Compound  Symmetry  Case  Functional  Remark  Result
bare Ge(111), with adatoms and rest atoms (2×2)  -  etch step COF2(g) → COF (on 1 Ge) + F (on 1 Ge) (COF2 breaking its C-F bond), 1.66 nm² cell  rev-vdW-DF2//r²SCAN+rVV10  not checked against measurements; other bonds change too  activation barrier (from an intermediate) 0.45 eV; transition-state energy (relative to the separated reactants) -0.02 eV; reverse barrier 1.31 eV; overall barrier (largest rise from any state to a later one) 0.45 eV
α-quartz germania  No. 152  P_Ge, charge +1, C2 symmetry, local vibrational mode: the highest of 9  PBEsol at r²SCAN's lattice  its lab check passed, but had no case like this  harmonic wavenumber 1058 cm-1
beta-Si3N4  P63/m  Nb on Si's site, charge -1, spin 1, about Cs symmetry, nucleus: Si with 4 N at 1.66 to 1.76 Å, 3.03 Å from the atom with the most spin, mean of 2 alike  PBEsol on HSE06 geometries  -  net spin on the atom (in its Voronoi cell) 0.024 electrons
BN (boron nitride)  No. 216  V_N-O_N complex, charge +1, spin 1/2, about Cs symmetry, nucleus: B with 4 N at 1.54 to 1.57 Å, 3.92 Å from the atom with the most spin, mean of 2 alike  r²SCAN on HSE06 geometries  this charge is never the stable one; in a test radical the isotropic part was over 25% off the all-electron value  isotropic ¹¹B hyperfine coupling a 7.58 MHz; axial ¹¹B hyperfine coupling b (A∥ = a + 2b) 1.40 MHz
IrH(PF₃)₄* → Ir(PF₃)₄* + H* on Ir(111) precovered with 5.0 O/nm²  -  1.61 nm² cell  harmonic transition-state theory on RPBE//rev-vdW-DF2  any barrier to entering the layer is left out; the saddle is mainly another motion than the bond's breaking  log10 of the reaction probability per collision from the gas (300 °C, if the layer doesn't block it) -30.0
O interstitial near the amorphous ZrO₂/amorphous Al₂O₃ interface  -  2.6 Å into the amorphous Al2O3 from interface 2, bonded to 2 Al + 1 O at charge +2, bonded to 3 Al at charge -2  HSE06 hybrid DFT  one site in one model; a metastable level; the glass itself may hold the carrier; this method missed its lab check  transition level above valence band of amorphous ZrO2 (+1/0) 0.84 eV; transition level below conduction band of amorphous ZrO2 (+1/0) 4.22 eV; transition level above valence band of amorphous Al2O3 (+1/0) 0.53 eV; transition level below conduction band of amorphous Al2O3 (+1/0) 4.91 eV
amorphous multicomponent oxide with In, Ga and Zn cations in a mole ratio of 2:1:1  -  O atom (bonded to 3 In and 1 Ga; 3.88 Å from the defect) at interstitial H (charge -1; as a hydroxyl; nearest metals In at 2.4 Å, Ga at 2.5 Å, In at 2.8 Å, In at 2.8 Å and In at 3.2 Å)  r2SCAN meta-GGA  such values missed their lab check; a learned potential made the glass; it may ionize in a larger cell; metals trap two of the electrons, and in HSE06 such forms are almost never as stable as charge +1; includes a lasting rearrangement of the glass; the sign means little, as η is near 1  quadrupole coupling C_Q of ¹⁷O 2.22 MHz; field-gradient asymmetry η 0.98
amorphous Ga-Zn oxide (Ga:Zn = 1:5)  -  Zn atom (bonded to 3 O at 1.89 to 1.92 Å), defect-free, quenched sample 3  HSE06 on r²SCAN geometries  such values missed their lab check; a learned potential made the glass  quadrupole coupling C_Q of ⁶⁷Zn 52.7 MHz
amorphous gallium-zinc oxide (2:1 Ga:Zn)  -  O atom (bonded to 3 Ga at 1.86 to 1.91 Å), defect-free, quenched sample 4  r2SCAN meta-GGA  such values missed their lab check; a learned potential made the glass  quadrupole coupling C_Q of ¹⁷O 3.95 MHz; field-gradient asymmetry η 0.48
hydroxylated (101) face of α-cristobalite SiO₂ with 4.9 OH nm⁻² present as single silanols  -  band of the Si-O stretch of OH bonded to Si (mixed with the motion of the slab's own bonds; the higher in wavenumber of 2 such; 2 modes per cell) at the reacting site after the step O-HfCl3* + H2O → O-HfCl2(OH)* + HCl (earlier: HfCl4 binds at O-H and loses Cl as HCl), 1.6 nm² cell  DFT (PBEsol)  not checked against measurements; the product may have lower forms; rough, from few k-points  infrared intensity (per cell, summed over both in-plane directions) 140 km/mol
m-zirconium dioxide  -  Y_Zr-N_O complex, charge +3, spin 1/2, on the O site with 3 Zr at a mean 2.09 Å, about C1 symmetry, nucleus: O with 1 N at 1.34 Å and 3 Zr at 2.28 to 2.58 Å, 1.34 Å from the atom with the most spin  PBEsol on HSE06 geometries  -  isotropic ¹⁷O hyperfine coupling a -10.6 MHz; axial ¹⁷O hyperfine coupling b (A∥ = a + 2b) -32.3 MHz; quadrupole coupling eQVzz/h of ¹⁷O -10.6 MHz; net spin on the atom (in its Voronoi cell) 0.184 electrons
pristine monoclinic HfO₂(1̄11)  -  Co atom (in C11H10Co2O5; bonded to 4 C and Co, and to O of the surface) of the adsorbed product of the step CCTBA → CO* + C11H10Co2O5* (CCTBA dissociates at its Co-C bond), coverage 0.76 per nm²  r²SCAN ΔSCF on r²SCAN+rVV10 geometries  its lab check passed, but had no case like this; its calibration, in a metal, may not carry over; the product may have lower forms; less sure for a transition metal in a compound  core-level Co 2p3/2 binding energy (from the vacuum level of the adsorbate-free surface, calibrated to one measured line) 785.96 eV